Calculated properties

crystal, symmetry, case, theory, remark, result
Ni(CH3CH(CH3)NC(CH3)NC(CH3)CH3) adsorbed on Ni-terminated δ-Ni2Si(100) (axes b < a < c), -, -, optB88-vdW//rev-vdW-DF2, the same calculation in rev-vdW-DF2 missed its lab check, "formation energy relative to Ni(s), CH4(g), NH3(g) and H2(g) 5.24 eV"
"Al(N,N'-dimethylacetamidinate)I2 fragment on Al/Ir-terminated IrAl(110)", -, "Me-amd: N,N'-dimethylacetamidinate", r2SCAN+rVV10//rev-vdW-DF2, "the same calculation in rev-vdW-DF2 missed its lab check; an adsorbate has partly split; some starts fell apart, so it may be short-lived", adsorption energy E_ads (negative = bound) -2.92 eV; formation energy w.r.t. Al(s) + CH4(g) + NH3(g) + HI(g) + H2(g) -1.30 eV
amorphous Si3N4 with 4.3 NH2 and 4.3 NH per nm², -, "reaction [C2H3O2]* + HfCp2Cl2 → Cl* + [C2H3O2]Hf(C5H5)2Cl (HfCp2Cl2 = dichlorobis(cyclopentadienyl)hafnium) at a full inhibitor layer of acetic acid (bound by AcOH + NH2* → C2H3O2* + NH3; 4.3 per nm²), 1.16 nm² cell", optB88-vdW//r2SCAN+rVV10, not checked against measurements; its edge-sharing tetrahedra may be unusually reactive; one patch of a glass that a learned potential made; the slab has a lower form, reaction energy between isolated reactants and isolated products 1.44 eV
"one Li atom on free-standing graphene with a single C vacancy, at 6% biaxial tension", -, -, RPBE on r2SCAN+rVV10 geometries, the same calculation in r2SCAN+rVV10 missed its lab check, "binding energy at the most stable site, relative to the free atom (positive = bound) 3.13 eV; ETS (through-sheet penetration, free atom = 0) -1.90 eV; energy change from an adatom on the pristine sheet to the most stable site -1.56 eV; transition-state energy for passing through the sheet, relative to an adatom on the pristine sheet -0.33 eV"
"(La, Ce)-codoped HfO2 in the antipolar Pbca structure (6.25% and 3.12% cation substitution, respectively, with compensating vacancies at 1.56% of O sites)", -, "zero pressure, one Hf29La2CeO63 SQS", DFT (LDA), not checked against measurements, total energy difference with respect to the polar Pca2_1 polymorph -9.2 meV per formula unit
Zn(Me-amd) adsorbed on Ru(0001), -, "Me-amd: N,N'-dimethylacetamidinate", r2SCAN+rVV10//rev-vdW-DF2, "the same calculation in rev-vdW-DF2 missed its lab check; some starts fell apart, so it may be short-lived", "formation energy relative to Zn(s), CH4(g), NH3(g) and H2(g) 2.84 eV"
Si(111) with one H bonded to every outermost Si atom, -, "etch step (*Si)SiH(OH)2 → *SiH + Si(OH)2(g) (Si(OH)2 leaving), cell area 1.15 nm²", ωB97M-V//r2SCAN+rVV10 with a CCSD(T) cluster correction, r2SCAN+rVV10 missed its lab check on barriers, activation energy 2.32 eV; reverse barrier from the adsorbed products 0.89 eV
gas-phase dissociation Ni(CO)3(py) → Ni(CO)3 + pyridine, -, py: pyridine, ωB97M-V//ωB97X-D3(BJ), not checked against measurements, 0 K bond dissociation energy 0.65 eV
reaction [Zn(C3H4N2)(H2O)5]²⁺ + C3H4N2 ⇌ [Zn(C3H4N2)2(H2O)4]²⁺ + H2O in aqueous solution, -, "ligand, in any protonation state: imidazole", PBE0-D3(BJ)/SMD//B3LYP-D4 with 12 explicit outer waters, the same calculation in ωB97M-V/SMD missed its lab check; the method's mean absolute error on like measurements is 2.2 log units, log₁₀ K_bind (25 °C) 3.4
the L12 Al3Sc(111) / C11b MoSi2(110) junction, -, "listed from the bottom up, matched at 4:7 surface cells, strained by up to 1.8%, each crystal's close-packed rows turned from the last one's by 10°", r2SCAN + Landauer transport, "this method missed its lab check on sharp joins of pure metals; an idealized interface; sensitive to the cell, as the crystal has few channels", RA 9.22 fΩ m²; mean electron reflection coefficient for incidence from the bottom Al3Sc layer 87.2 %; mean R for electrons entering the interface from the upper MoSi2 39.5 %; Landauer–Büttiker conductance per unit area 0.06869 ×10¹⁵ S/m²
the gas-phase dissociation SnEt3Cl → SnEt3 + Cl, -, -, B2GP-PLYP-D3(BJ)//ωB97X-D3(BJ), not checked against measurements, 0 K bond dissociation energy 4.27 eV
clean Cu(111), -, "reaction Si2Cl6 → Si(SiCl3)Cl2* + Cl* at a full inhibitor layer of butanethiol (bound by BuSH → C4H9S* + ½ H2; 6.1 per nm²), less one molecule per cell,, supercell area of 1.48 nm²", r2SCAN+rVV10, "not checked against measurements; a product has no bond to the surface, and might desorb", "reaction energy to the adsorbed products, relative to the separated reactants 0.25 eV"
prereaction complex for the ligand exchange MoCl4(g) + SiH2I2(g) → MoCl3I(g) + SiH2ClI(g), -, in the S = 1 spin state, ωB97M-V//ωB97X-D3(BJ), not checked against measurements, relative enthalpy ΔH at 298 K (isolated reactants taken as zero) -19.4 kJ mol⁻¹
a-InGaO (In:Ga = 1:1), -, "In atom (bonded to 5 O; 3.92 Å from the defect) at an O vacancy holding one H (charge +1; as H on metal; the missing O was bonded to 1 In and 3 Ga; nearest metals Ga at 1.8 Å, In at 2.0 Å, Ga at 2.5 Å, Ga at 2.7 Å and Ga at 3.0 Å)", LAK on r2SCAN geometries, "such values missed their lab check, which had only other elements; a learned potential made the glass", quadrupole coupling constant C_Q of ¹¹⁵In 312 MHz
monoclinic IGZO, "P2/m, #10", "Sb atom occupying a Ga lattice site (SbGa), Ga and Zn ordered in rows, charge +1, spin 1/2, about Cs symmetry, nucleus: Zn with 4 O at 1.95 to 2.03 Å, 3.25 Å from the atom with the most spin, mean of 2 alike", PBEsol on HSE06 geometries, this charge is never the stable one, ⁶⁷Zn electric quadrupole coupling e²qQ/h 11.2 MHz; atomic spin population (Voronoi partitioning) 0.012 electrons
gaseous PF2⁻, -, "singlet, anion of: phosphorus difluoride", ωB97X-D3(BJ), -, zero-point vibrational energy 0.103 eV
electron-induced loss of a singly charged fluorine cation from gas-phase BiF2 leaving neutral BiF and 2 free electrons, -, -, ωB97M-V//ωB97X-D3(BJ), not checked against measurements, thermochemical threshold at 0 K 21.23 eV
amorphous SiO2 surface with an OH density of 4.1 nm⁻², -, "reaction [C4H7O2]* + Ru(EtCp)2 → EtCp* + [C4H7O2]Ru(EtCp) (Ru(EtCp)2 = bis(ethylcyclopentadienyl)ruthenium) at a full inhibitor layer of butanoic acid (bound by nPrCOOH + OH* → C4H7O2* + H2O; 3.4 per nm²), 1.45 nm² slab cell, gas phase at 10 Pa", transition-state theory on ωB97M-V//r2SCAN+rVV10, "not checked against measurements; a higher saddle may lie on the way; from a constrained structure, not a true saddle; one patch of a glass that a learned potential made; the slab has a lower form; with estimated vibrations", "log k (base 10, k in s⁻¹) for the surface reaction from the adsorbed state at 250 °C -30.1"
gas-phase ion-pair formation e⁻ + Rh(allyl)3 → Rh(allyl)2⁺ + allyl⁻ + e⁻, -, -, B2GP-PLYP-D3(BJ)//ωB97X-D3(BJ), not checked against measurements, thermochemical threshold at 0 K 8.09 eV
"Te-substituted ZrO2 (monoclinic, P21/c) with a Te cation fraction of 12.5%", -, "zero pressure, one Zr28Te4O64 SQS", r2SCAN+rVV10, -, Bader charge of Te (average) 2.49 e; Bader charge of Zr (average) 2.68 e; Bader charge of O (average) -1.33 e
OH-terminated amorphous HfO2 (6.7 OH nm⁻²), -, "C atom (in C2F3O2; bonded to 2 O and C) of reacted CF3COOH (split into C2F3O2 (on Hf) and H (on O)), θ = 0.84 nm⁻²", HSE06 ΔSCF on r2SCAN+rVV10 geometries, "not checked against measurements; one small patch, and a learned potential made the glass; other products may be lower; less sure, as electrons probably drifted into a level that the hole pulls down", C 1s binding energy shift relative to C bonded to 2 O and C in gas-phase CF3COOH -2.73 eV
an isolated pair of neutral Ta and Au atoms, -, "lowest electronic state found, spin-unrestricted", scalar-relativistic r2SCAN, -, Nα − Nβ at R = 0.45 Å 2; Nα − Nβ at R = 0.5 Å 2; Nα − Nβ at R = 0.6 Å 2; Nα − Nβ at R = 0.7 Å 2; Nα − Nβ at R = 0.8 Å 4; Nα − Nβ at R = 0.9 Å 4
regular O atom near the a-HfO2/a-InGaZn4O7 interface, -, "6.6 Å into the amorphous InGaZn4O7 from interface 2, total charge +1, reaction: O-H → H on another O, sought towards the channel's middle", DFT-r2SCAN, one path at one site in one model; not checked against measurements, ΔE‡ (forward) 0.15 eV; reverse energy barrier 0.42 eV; reaction energy -0.27 eV
cubic AlZr3, "Pm-3m, #221", 0.2 at% Al above stoichiometry, PBEsol + transition-state theory with r2SCAN vibrations, the same calculation in r2SCAN missed its lab check on diffusion in compounds; leaves out a mechanism that could be faster; a lower path may exist, "local Arrhenius slope at 300 °C, as an activation energy, of the net-transport (not tracer) diffusivity of Al 2.85 eV; base-10 logarithm of the net-transport diffusion coefficient of aluminum, as distinct from its tracer value, in cm²/s at 100 °C -42.1; base-10 logarithm of the net-transport diffusion coefficient of aluminum, as distinct from its tracer value, in cm²/s at 300 °C -28.7; base-10 logarithm of the net-transport diffusion coefficient of aluminum, as distinct from its tracer value, in cm²/s at 400 °C -25.0"
reaction 2 Ir(Me-amd)(CO)2(g) + 11 AlH3(N(CH3)3)(g) → Ir2Al9(s) + 2 AlH2(Me-amd)(g) + 11 N(CH3)3(g) + 4 CO(g) + 29/2 H2(g), -, "Me-amd: N,N'-dimethylacetamidinate", RPBE//rev-vdW-DF2, "this method missed its lab check, putting depositions too far uphill", reaction energy (electronic) -6.43 eV; reaction Gibbs energy at 200 °C with all gaseous species at partial pressures of 1 bar -18.13 eV; reaction Gibbs energy at 300 °C with all gaseous species at partial pressures of 1 bar -20.37 eV; reaction Gibbs energy at 400 °C with all gaseous species at partial pressures of 1 bar -22.63 eV
β-ZrF4(100) with one added ZrF4 unit, -, "reaction Zr* + 4 F* + HNMe2(g) → ZrF3(NMe2)(g) + HF(g) at the added Zr atom (originally bonded to 6 F), 1.54 nm² cell", RPBE//r2SCAN+rVV10, r2SCAN+rVV10 missed its lab check on which materials etch, net reaction energy per atom removed 0.99 eV
SiGe (F-43m) with Sb on 3.7% of the Ge sites (8.7×10²⁰ cm⁻³), -, "ordered alloy, periodic array of neutral dopants, at the undoped r2SCAN lattice, no spin-orbit coupling", LAK on r2SCAN geometries, the same calculation in HSE06 missed its lab check, "EF relative to the VB edge 1.348 eV; m*e,opt 0.387 m_e; unscreened plasma energy ħω_p 1.76 eV"
second intermediate in the aqueous cleavage of the Si-N bond of Si(NH2)3-N(SiH3)2 (a cluster model of silicon nitride) by F⁻ with NH4⁺, -, "3 further explicit waters, etchant at 1 mol/L, its parts already together, associative path; at this point: adduct", B3LYP-D4/C-PCM, -, Si–N distance to the leaving group 1.764 angstrom; Si–O bond distance (new bond) 1.647 angstrom; angle subtended at the central atom by the added group and the leaving group 114 degrees
gas-phase dissociative electron attachment e⁻ + MoMeCl4 → MoMeCl3⁻ + Cl, -, -, B2GP-PLYP-D3(BJ)//ωB97X-D3(BJ), not checked against measurements, thermochemical threshold at 0 K 0.00 eV
clean W(110), -, "isopropoxodimethylaluminium adsorbed on a full inhibitor layer of (dimethylamino)trimethylsilane (bound by SiMe3(NMe2) → SiC5H14N* + ½ H2; 2.0 per nm²), 1.48 nm² slab cell, gas phase at 10 Pa", transition-state theory on optB88-vdW//r2SCAN+rVV10, not checked against measurements; with estimated vibrations, "log₁₀ of the equilibrium fractional surface coverage of the undissociated molecule at 250 °C, reactions excluded -7.8"
CF3CO⁺ + OH + 2e⁻ channel in electron ionization of gas-phase CF3COOH, -, parent molecule: trifluoroacetic acid, r2SCAN-D4//ωB97X-D3(BJ), -, thermochemical threshold at 0 K 13.29 eV
aqueous cleavage of the Si-O bond of SiF2-O in the ring SiF2O(SiH2O)3 (a cluster model of SiO2) by OH⁻, -, "associative pathway, 3 additional explicit waters, etchant concentration 1 mol/L", ωB97M-V/SMD//B3LYP-D4, this method missed its lab check, ΔG‡ component at 25 °C from the electronic energy in vacuum 57.3 kJ mol⁻¹; contribution of implicit solvation to the free energy of activation at 25 °C 16.0 kJ mol⁻¹; ZPE contribution to ΔG‡ at 25 °C -5.9 kJ mol⁻¹; thermal enthalpy term in the activation free energy at 25 °C -1.3 kJ mol⁻¹; entropic contribution (−TΔS‡) to the Gibbs free energy of activation at 25 °C 0.2 kJ mol⁻¹